Simulation summary

formula, symmetry, system, functional, remark, result, expt.
(010)-oriented MgZnO2 surface, "Pmc21, #26", 16.8 Å film, r2SCAN, -, EA 3.06 eV, -
Fe2PtPd, P4/mmm, "(110) surface, 3.8 Å film", PBEsol+DMFT, -, largest screened d-shell local moment in the paramagnetic phase 2.893 μB; largest equal-time local magnetic moment of any d shell 3.009 μB, -
Cu3Si2, R-3m, "(10-11) surface, 9.3 Å film", r2SCAN+D4, -, surface formation energy 1.47 J/m2, -
TlPS3, "Immm, #71", "S_P[0] center, 40-atom cell", r2SCAN, -, total spin moment per cell 1 μB; maximum site-projected spin moment 0.186 μB, -
(110)-oriented HfPdNi surface, "I4mm, #107", 9.3 Å film, PBEsol, -, DOS near E_F (about ±0.2 eV) 0.686 states/eV per atom, -
MnRhTe, F-43m, "(110) surface, 10.7 Å film", PBEsol, -, net spin moment 1.33 μ_B/atom, -
SrCaPtAu, F-43m, "(110) surface, 10.2 Å film", r2SCAN, doubtful, DOS near E_F (about ±0.2 eV) 0.463 states/eV per atom, -
(001)-oriented Sr2SbBr surface, "I41/amd, #141", 10.0 Å film, HSE06, -, EA 2.39 eV, -
Zr4AlGe7, C2, "neutral Al vacancy, 48-atom cell, from the pure elements", PBEsol, doubtful: it relaxed to a cell whose proportions differ from the given one's by over 8%, formation energy 2.01 eV, -
Cd2ZnSeTe2, "I-4m2, #119", "V_Zn[0] center, 30-atom cell, from the pure elements", MACE-MPA-0 (machine-learned potential), -, formation energy 1.43 eV, -
(10-11)-oriented Yb5Si3 surface, "P63/mcm, #193", 7.1 Å film, HSE06, -, computed energy band gap 0.00 eV, -
Ag2Al2SSe3, C2, "(100) surface, 10.8 Å film", r2SCAN, -, computed energy band gap 2.09 eV, -
Y2IrSi2, C2/m, "Rh substituting for Ir, 1 in 6", r2SCAN, -, substitution energy 0.01 eV, -
MnIn2SnO6, "R3, #146", "Mn_i[0] center, 40-atom cell, from the pure elements", HSE06, doubtful: it includes the strain energy of another functional's geometry, formation energy 3.57 eV, -
HfMo2Ti2S5Se5, "Cm, #8", -, SevenNet-0 (machine-learned potential), doubtful: it includes the strain energy of another functional's geometry, ΔH_f -1.02 eV/atom, -
Ca2MgPt4Ge3, "C222, #21", -, HSE06, -, DOS near E_F (about ±0.4 eV) 0.391 states/eV per atom, -
(010)-oriented NbRu4CuAl4 surface, "Amm2, #38", 8.4 Å film, r2SCAN, -, mean nearest-neighbor separation 2.552 angstrom; geometric slab thickness excluding atomic radii 6.486 angstrom; minimum atomic pair distance r_min 2.501 angstrom, -
Zn4SSe2Te, "R3m, #160", -, r2SCAN+D3(BJ), -, cell volume per atom 22.9 Å³/atom, -
HfPdAgIn, "F-43m, #216", "Cd_In center, 1 in 8", r2SCAN, -, "unit-cell parameter a 6.621 angstrom; doped-site bond distance d_avg, averaged over the 8 nearest neighbours 2.865 angstrom; atomic volume change ΔΩ/Ω_0 -0.205 %", -
Y3Fe2Ge7, "P2/m, #10", -, HSE06, -, DOS near E_F (about ±0.4 eV) 0.435 states/eV per atom, -
V5Ir, Cmmm, "(010) surface, 18.7 Å film", LDA, doubtful: it includes the strain energy of another functional's geometry, surface formation energy 3.66 J/m2, -
hexagonal La2O3, P-3m1, "(10-11) surface, 8.9 Å film", HSE06, -, computed direct band gap 2.147 eV, "La2O3 (C-form, Ia-3): optical gap = 5.6 eV (film, onset of strong absorption, UV absorption edge)"
BaCu2O2, I41/amd, "Zn substituting for Cu, 1 in 12", DD-PBE0, "doubtful: the moment doesn't fit the electron count, so bands are partly filled on this k-mesh", computed maximum bandgap in the neighbourhood of the Fermi energy 2.091 eV; computed energy gap between occupied and unoccupied states 0.000 eV; total spin moment per cell 0.750 μB; maximum site-projected spin moment 0.081 μB, -
V3Rh5, "Amm2, #38", -, HSE06, -, ΔH_f -0.46 eV/atom, -
WRuCo2, "P4/mmm, #123", "B_i[0] center, 32-atom cell", PBEsol, -, DOS near E_F (about ±0.4 eV) 0.787 states/eV per atom; degree of spin polarisation around E_F 0.53 %; total spin moment per cell 2.144 μB; maximum site-projected spin moment 0.266 μB, -
CaNb2Ir2, "I4/mmm, #139", "V_Nb[0] center, 25-atom cell", HSE06, -, DOS near E_F (about ±0.4 eV) 0.451 states/eV per atom, -
Au5Al, "P-62m, #189", "H_i[0] center, 36-atom cell, Au-rich", PET-OMat-S (machine-learned potential), doubtful, formation energy 0.77 eV, -
Mg4AgIn5, -, "(110) film, about 9 Å thick, with Sn for the outermost In", r2SCAN, -, WF 3.96 eV, -
K3YCl6, "R-3, #148", -, HSE06, -, electron effective mass m* 0.48 m₀, -
Ba3SiO, "Imma, #74", "H_O center, 1 in 6", r2SCAN, -, substitution energy 5.28 eV, -
TaRuCoPt, "Pmmm, #47", "Fe_Co center, 1 in 8", MS-B86bl, -, DOS near E_F (about ±0.4 eV) 0.627 states/eV per atom; degree of spin polarisation around E_F 0.19 %; total spin moment per cell 7.404 μB; maximum site-projected spin moment 2.108 μB, -
Na2PbCdCl6, "R3, #146", "V_Cl[0] center (site 1 of 2), 30-atom cell, from the pure elements", r2SCAN, -, formation energy 3.64 eV, -